Computed values

[r2SCAN meta-GGA] Al3Mo8N16 (R-3m), (01-15) surface: workfunction = 4.39 eV